Computed values

Sn2WSiO8 (R3m), external pressure of 2 GPa by GGA-PBEsol → theoretical direct band gap 2.124 eV
CrMoN2 (Pmm2) by SevenNet-0 (machine-learned potential) → formation energy -0.41 eV/atom
WVS4 (P-6m2), -1% isotropic strain within the (0001) plane by PBE+D3(BJ) → net spin moment 0.12 Bohr magnetons per atom
ordered Ga0.5Al1.5O3 (R3) by GGA-PBEsol → frequency of the lowest Γ-point optical mode (negative values denote imaginary frequencies) 213.5 cm-1, mean clamped-ion dielectric constant 3.519, n_∞ (orientational average) 1.876, optical anisotropy Δn (n_e − n_o) -0.017
CdHgBr2I2 (P-4m2), +1.5% biaxial strain in the (001) plane by HSE06@PBE → theoretical direct band gap 2.115 eV
ZrTi4Nb3N8 (R3m), uniaxial strain ε = +1% along [0001] by r²SCAN → average volume per atom 10.3 Å³/atom
Pd (Fm-3m) by GGA-PBE → bulk modulus B_0 169 GPa; vs lab value: bulk modulus = 180.8 GPa (300 K)
VAlS3 (R32) by GGA-PBEsol → electronic DOS in a window of about ±0.2 eV centered on the Fermi energy 0.518 states/eV per atom, spin polarisation in the vicinity of the Fermi level 99.16 %